MnNa2Sb2Zn (space group No. 115) by GGA-PBE => mean atomic volume 25 Å³/atom